Computed values

formula; symmetry; functional; calculated widest gap near the Fermi level [eV]; calculated gap between filled and empty levels [eV]; measured
rock-salt GaN; Fm-3m, #225; DFT-PBEsol; 0.532; 0.532; GaN (P63mc): band gap = 3.4 eV (bulk)